How well do first-principles methods describe PbTi3O7 (P21/m)?

Density: expt.: 5790 kg/m³, or 5.79 g/cm³ (monoclinic) | calculated: r2SCANh 5.79 g/cm³; r2SCAN 5.74 g/cm³; r2SCAN+rVV10 5.8 g/cm³; HSE06 5.77 g/cm³